Computed values

| Crystal | Space group | Case | Functional | Remark | Result |
|---|---|---|---|---|---|
| Hf6MnSn2 | P-62m, No. 189 | - | HSE12s | - | D(E) averaged from about 0.4 eV below to about 0.4 eV above E_F 0.689 states/eV per atom |
| CuMg2Sc | P4mm, No. 99 | Zn_Mg center (4-fold site), with 25% zinc | vdW-DF-cx | - | D(E) averaged from about 0.4 eV below to about 0.4 eV above E_F 0.629 states/eV per atom |
| CeCo4B4-type B4Rh4Y | - | N_B center, on 1 of 16 sublattice sites | MS-B86bl | - | D(E) averaged from about 0.4 eV below to about 0.4 eV above E_F 0.377 states/eV per atom |
| Bi5InMg6 | P-1, No. 2 | - | r2SCAN | - | D(E) averaged from about 0.4 eV below to about 0.4 eV above E_F 0.342 states/eV per atom |
| CN4Sc5 | I4/m, No. 87 | V_Sc^{×} center (next to 2 C and 4 N), simulation box of 30 atoms | rev-vdW-DF2 | - | D(E) averaged from about 0.4 eV below to about 0.4 eV above E_F 0.416 states/eV per atom |
| Cu2O3 (copper(III) oxide) | Cmmm, No. 65 | V_Cu^{×} center (site 1 of 3), simulation box of 30 atoms | r2SCAN | - | D(E) averaged from about 0.4 eV below to about 0.4 eV above E_F 0.426 states/eV per atom; spin polarization near E_F -23.82 %; total magnetic moment per cell 10.77 μB; maximum spin magnetic moment on a single atom 0.792 μB |
| TiGaF6 | R-3 | neutral Ga vacancy, 32-atom cell | r2SCAN | doubtful: the run may have ended in a false, metastable or unconverged electronic or spin state | D(E) averaged from about 0.4 eV below to about 0.4 eV above E_F 0.305 states/eV per atom; spin polarization near E_F 41.63 % |
| CMo2NRu2 | Pm, No. 6 | - | r2SCAN-L | - | D(E) averaged from about 0.4 eV below to about 0.4 eV above E_F 0.622 states/eV per atom |